Simulation summary

Task: estimate the optB88-vdW//rev-vdW-DF2 result for the dissociation of adsorbed AlClI into adsorbed AlCl and I on the Al/Ni-terminated NiAl(110) surface (remark: the same calculation in rev-vdW-DF2 missed its lab check).
Answer: barrier height from the adsorbed reactant to the transition state 0.35 eV

Task: estimate the LDA + Kubo-Greenwood on PBEsol geometries result for randomly placed Al atoms on Rh sites in Rh in Fm-3m (c = 12.0/100 per lattice site, no phonons, direction-averaged) (remark: not checked against measurements).
Answer: residual resistivity ρ0 41.9 μΩ·cm and specific residual resistivity of the defects ρ0/c 3.5 μΩ cm per % of sites